Computed values

[r2SCAN with HSE06 band edges] beta-B2O3, N_O, Wyckoff site 8b, x = 0.21, y = 0.13, z = 0.35 (remark: further charges may be stable): acceptor ionization energy (0/-) = 3.20 eV, trap depth Ec − Et (0/-) = 7.44 eV